DFT results

r2SCAN meta-GGA run on Cu1 Nb1 Zn1 (P-6m2, No. 187) finished: electronic DOS in a window of about ±0.2 eV centered on the Fermi energy = 0.604 states/eV per atom, avg. Fermi velocity vF = 3.384 10⁵ m/s, Drude ħω_p (rms average over x, y and z) = 4.539 eV, intraband plasma energy for polarisation parallel to the basal plane = 3.156 eV, ħω_p,c = 6.472 eV, direction-averaged resistivity scaling figure of merit (ρ0λ) = 10.62 10⁻¹⁶ Ω m²